Computed values

PBEsol+D3(BJ) run on CsRbCd₂Sb₂ (P4mm, No. 99) finished: average DOS within approximately ±0.4 eV of the Fermi level = 0.135 states/eV per atom
GW (G0W0 from r2SCAN) run on M'-YTaO₄ (P2/c, No. 13) finished: strong-absorption onset (α = 10 μm⁻¹) = 6.601 eV, reflectance at 589 nm = 11.59 %, refractive index at 589 nm = 2.032, optical constant k at λ = 589 nm = 0.000, refractive index at 193 nm = 2.718, optical constant k at λ = 193 nm = 0.035
r2SCAN+rVV10 run on (001) Nb₂CoSi₂ surface (C2/m, No. 12), 15.9 Å thick film finished: work function Φ = 3.95 eV
DFT-r2SCAN run on Nb2PtNi (P4/mmm), neutral Pt-on-Nb antisite, 32-atom cell finished: average outward displacement of the defect's nearest neighbors = -0.015 angstrom, greatest distance moved by any host atom = 0.041 angstrom